First-principles data

compound  symmetry  case  method  formation energy [eV]
Sr2Cu4GaSn3  P-4m2  neutral Xe interstitial, 30-atom cell, from the pure elements  PET-MAD-S 1.6 (machine-learned potential)  5.02